compound & theory & remark & hole barrier [eV] \\
\hline
a-SiO$_2$ covered by Ta$_3$Hf & r2SCAN with HSE06 band edges & a learned potential made the glass; doubtful & 5.379 \\
a-HfO$_2$ covered by W$_3$Ni & r2SCAN with HSE06 band edges & a learned potential made the glass; doubtful & 3.904 \\